Computed values

When a neutral indium vacancy defect (site 1 of 3) in GaIn5P4Sb2 (space group C222, #21) (24-atom cell, from the pure elements) is calculated with r²SCAN+SOC (remark: doubtful), the E_form is 2.7 eV. When a neutral antimony vacancy defect in Ga3As2Sb (space group P-4m2, #115) (24-atom cell, from the pure elements) is calculated with DFT (PBEsol), the E_form is 2.5 eV. We ran DFT (r2SCAN) on a neutral oxygen vacancy defect (site 1 of 4) in HCuTlSO5 (space group P21/m, #11) (36-atom cell, from the pure elements) (remark: doubtful: two programs disagree under PBEsol) and found that its E_form is 3.5 eV. We ran DFT (r2SCAN) on a neutral sulfur vacancy defect in Zr4P3S (space group R-3m, #166) (32-atom cell, from the pure elements) and found that its E_form is 3.2 eV.